Calculated properties

r2SCAN run on Cs2Mo15S19 (R-3c) finished: field gradient Vzz (Cs) = -1.80 ×10²¹ V/m², field gradient's asymmetry (Cs) = 0.02, quadrupole coupling size (Cs) = 0.149 MHz, highest NQR line (Cs) = 0.032 MHz